First-principles data

| Formula | Symmetry | System | Functional | Theoretical smallest direct gap [eV] |
|---|---|---|---|---|
| NaBaLaWO6 | F-43m | - | B1WC | 3.822 |
| Ag5BrI4 | I4/mmm | +1% biaxial strain in the (110) plane | HSE | 3.234 |